compound  space group  method  volume per atom [Å3/atom]
Sr2TiVTe6  P-3m1  DFT-PBEsol  29